Crystal, Symmetry, Method, Remark, Energy relative to the composition-weighted average of MoInO₄ and MoGaO₄ in their C2/c forms [meV/atom]
Mo2InGaO8, C2, GGA-PBEsol, doubtful: the cell and its end members may not have kept one structure, 44.22